We ran r²SCAN+rVV10 on the band of the antisymmetric C-H stretch of CH3 bonded to O (2 modes per cell) at the reacting site after the step O-H* + SiMe3(OMe) → O-SiMe2(OMe)* + CH4 on α-cristobalite SiO2(101) with 4.9 single silanols per nm² (1.6 nm² cell) (remark: the product may have lower forms) and found that its mean length of the stretching bonds is 1.093 Å and its Cartesian force constant between the bond's two atoms (along the bond) is 30.0 eV/Å².